{"formula": "unsupported 8-cation-layer (011) slab cleaved from ferroelectric o-Hf0.5Zr0.5O2 (Pca21)", "case": "polar axis c, Hf and Zr in alternate planes, at +3% biaxial strain, with 1 × (OH⁻ added on the positive face and H⁺ added on the negative face) per 40 Å² cell", "xc": "PBEsol on r2SCAN+rVV10 geometries", "remark": "not checked against measurements; rough, as the bare film leaves this phase", "energy change from the bare film (per pair of charges put on the faces, taking up H2O, negative if favorable) [eV]": -0.836}
{"formula": "slab model of the tetragonal ZrO2 (110) surface (P42/nmc, free-standing, 2 cation layers)", "case": "orientation given for a 3.6 × 3.6 × 5.2 Å bulk cell, top and bottom each with 2 × (O exchanged for 2 F) per 26 Å²", "xc": "one-shot HSE06 on r2SCAN+rVV10 orbitals and geometries", "remark": "not checked against measurements; the film left that phase as it relaxed, and what it became depends on the search; the bare film was held to its symmetry", "energy change from the bare film (per O replaced by 2 F, taking up HF and giving off H2O, negative if favorable) [eV]": -3.385}
{"formula": "slab model of the tetragonal HfO2 (112) surface (P42/nmc, free-standing, 8 cation layers)", "case": "indices for (a, b, c) = (3.6, 3.6, 5.2) Å, 5 H2O(ads) per 36 Å² on each side", "xc": "LDA on r2SCAN+rVV10 geometries", "remark": "the same calculation in r2SCAN+rVV10 missed its lab check; the film left that phase as it relaxed, and what it became depends on the search", "energy change from the bare film (per H2O taken up, negative if favorable) [eV]": -1.715}